Simulation summary

## ordered W0.5Mo0.5Se2 [Cmm2]
r2SCAN+SOC results
remark: The undoped crystal's own electrons and holes change the coefficient by 10 μV/K or more up to 10¹⁸ per cm³ at 900 K, and the second set's often at heavier doping and lower temperature too. Those values hang on the gap, and on giving electrons and holes the same relaxation time. r2SCAN usually makes a gap too narrow. HSE06 gives these bands a gap of 1.43 eV
intrinsic Seebeck coefficient along the a axis at 600 K: -33 μV/K
intrinsic Seebeck coefficient along the a axis at 900 K: 2 μV/K
thermoelectric power of the undoped crystal parallel to the b axis at 600 K: -234 μV/K
thermoelectric power of the undoped crystal parallel to the b axis at 900 K: -174 μV/K
Seebeck coefficient Sc of the undoped material at 600 K: -115 μV/K
Seebeck coefficient Sc of the undoped material at 900 K: -54 μV/K

## AuAlTe [C2/m]
HSE06+SOC results
intrinsic Seebeck coefficient along the direction of highest electrical conductivity at room temperature: -1 μV/K
intrinsic Seebeck coefficient along the direction of highest electrical conductivity at 600 K: 0 μV/K
intrinsic Seebeck coefficient along the direction of highest electrical conductivity at 900 K: 6 μV/K
300 K undoped thermopower along the axis of second-highest σ: 5 μV/K
600 K undoped thermopower along the axis of second-highest σ: 13 μV/K
900 K undoped thermopower along the axis of second-highest σ: 23 μV/K

## Cu2CdSiTe2S2 [C2]
r2SCAN+SOC results
remark: The undoped crystal's own electrons and holes change the coefficient by 10 μV/K or more up to 10¹⁸ per cm³ at 900 K, and the second set's often at heavier doping and lower temperature too. Those values hang on the gap, and on giving electrons and holes the same relaxation time. r2SCAN usually makes a gap too narrow. HSE06 gives these bands a gap of 1.55 eV
intrinsic Seebeck coefficient along the direction of highest electrical conductivity at 600 K: -315 μV/K
intrinsic Seebeck coefficient along the direction of highest electrical conductivity at 900 K: -336 μV/K
600 K undoped thermopower along the axis of second-highest σ: -481 μV/K
900 K undoped thermopower along the axis of second-highest σ: -296 μV/K
intrinsic S at T = 600 K along the principal axis with the smallest σ: -685 μV/K
intrinsic S at T = 900 K along the principal axis with the smallest σ: -440 μV/K

## Ga2SeS2 [Imm2]
HSE06+SOC results
intrinsic thermopower at 900 K: -463 μV/K

## Tl2PdSe2 [Pbam]
r2SCAN+SOC results
remark: The undoped crystal's own electrons and holes change the coefficient by 10 μV/K or more up to 10²⁰ per cm³ at 300 K, up to 10²⁰ at 600 K and up to 10²¹ at 900 K, and the second set's often at heavier doping and lower temperature too. Those values, of which some even have their sign reversed, hang on the overlap, and on giving electrons and holes the same relaxation time. r2SCAN can close a real gap. HSE06 gives these bands a gap of 0.11 eV
intrinsic thermopower at room temperature: -46 μV/K
intrinsic thermopower at 600 K: -61 μV/K
intrinsic thermopower at 900 K: -50 μV/K

## Al2GeS [I-42d]
r2SCAN+SOC results
intrinsic Seebeck coefficient along the a axis at 900 K: -479 μV/K
Seebeck coefficient Sc of the undoped material at 900 K: -409 μV/K

## Ag3Ga3SiSe8 [P-4]
r2SCAN+SOC results
intrinsic thermopower at 900 K: -668 μV/K

## GeRuS [Pmn21]
r2SCAN+SOC results
remark: The undoped crystal's own electrons and holes change the coefficient by 10 μV/K or more up to 10¹⁸ per cm³ at 600 K and up to 10¹⁹ at 900 K, and the second set's often at heavier doping and lower temperature too. Those values, of which some even have their sign reversed, hang on the gap, and on giving electrons and holes the same relaxation time. r2SCAN usually makes a gap too narrow. HSE06 gives these bands a gap of 1.34 eV
intrinsic thermopower at 600 K: -55 μV/K
intrinsic thermopower at 900 K: -126 μV/K

## KMo3Se3 [P63/m]
r2SCAN+SOC results
remark: The undoped crystal's own electrons and holes change the coefficient by 10 μV/K or more up to 10²⁰ per cm³ at 300 K, up to 10²⁰ at 600 K and up to 10²⁰ at 900 K, and the second set's often at heavier doping and lower temperature too. Those values, of which some even have their sign reversed, hang on the overlap, and on giving electrons and holes the same relaxation time. r2SCAN can close a real gap. HSE06 gives these bands no gap
intrinsic thermopower at room temperature: -1 μV/K
intrinsic thermopower at 600 K: -2 μV/K
intrinsic thermopower at 900 K: -7 μV/K

## TiNb3O6 [R-3]
r2SCAN+U+SOC results
remark: The undoped crystal's own electrons and holes change the coefficient by 10 μV/K or more up to 10¹⁸ per cm³ at 600 K and up to 10²⁰ at 900 K, and the second set's often at heavier doping and lower temperature too. Those values hang on the gap, and on giving electrons and holes the same relaxation time. HSE06 gives these bands a gap of 1.36 eV
intrinsic thermopower at 600 K: 131 μV/K
intrinsic thermopower at 900 K: 99 μV/K

## BaAsSe2 [C2]
r2SCAN+SOC results
intrinsic thermopower at 900 K: -464 μV/K

## stannite Cu2CdSiTe4 [I-42m]
HSE06+SOC results
intrinsic Seebeck coefficient along the a axis at 600 K: -344 μV/K
intrinsic Seebeck coefficient along the a axis at 900 K: -243 μV/K
Seebeck coefficient Sc of the undoped material at 600 K: -133 μV/K
Seebeck coefficient Sc of the undoped material at 900 K: -76 μV/K

## CaCdGe [P-62m]
r2SCAN+SOC results
remark: The undoped crystal's own electrons and holes change the coefficient by 10 μV/K or more up to 10²⁰ per cm³ at 300 K, up to 10²⁰ at 600 K and up to 10²⁰ at 900 K, and the second set's often at heavier doping and lower temperature too. Those values, of which some even have their sign reversed, hang on the overlap, and on giving electrons and holes the same relaxation time. r2SCAN can close a real gap. HSE06 gives these bands no gap
intrinsic Seebeck coefficient along the a axis at room temperature: -32 μV/K
intrinsic Seebeck coefficient along the a axis at 600 K: -94 μV/K
intrinsic Seebeck coefficient along the a axis at 900 K: -108 μV/K
Seebeck coefficient Sc of the undoped material at room temperature: -11 μV/K
Seebeck coefficient Sc of the undoped material at 600 K: -33 μV/K
Seebeck coefficient Sc of the undoped material at 900 K: -45 μV/K

## Pd5GaP [P4/mmm]
r2SCAN+SOC results
remark: The undoped crystal's own electrons and holes change the coefficient by 10 μV/K or more up to 10²⁰ per cm³ at 300 K, up to 10²¹ at 600 K and up to 10²¹ at 900 K, and the second set's often at heavier doping and lower temperature too. Those values, of which some even have their sign reversed, hang on the overlap, and on giving electrons and holes the same relaxation time. r2SCAN can close a real gap
intrinsic thermopower at room temperature: -2 μV/K
intrinsic thermopower at 600 K: -4 μV/K
intrinsic thermopower at 900 K: -5 μV/K

## TlTbTe2 [R-3m]
r2SCAN+SOC results
remark: The undoped crystal's own electrons and holes change the coefficient by 10 μV/K or more up to 10¹⁸ per cm³ at 900 K, and the second set's often at heavier doping and lower temperature too. Those values hang on the gap, and on giving electrons and holes the same relaxation time. r2SCAN usually makes a gap too narrow. In the DFT code and without spin-orbit coupling, HSE06 gives these bands a gap of 0.94 eV
intrinsic thermopower at 600 K: 192 μV/K
intrinsic thermopower at 900 K: 114 μV/K

## Au2P3 [C2/m]
HSE06+SOC results
intrinsic Seebeck coefficient along the direction of highest electrical conductivity at room temperature: -34 μV/K
intrinsic Seebeck coefficient along the direction of highest electrical conductivity at 600 K: -35 μV/K
intrinsic Seebeck coefficient along the direction of highest electrical conductivity at 900 K: -29 μV/K
300 K undoped thermopower along the axis of second-highest σ: 37 μV/K
600 K undoped thermopower along the axis of second-highest σ: 43 μV/K
900 K undoped thermopower along the axis of second-highest σ: 49 μV/K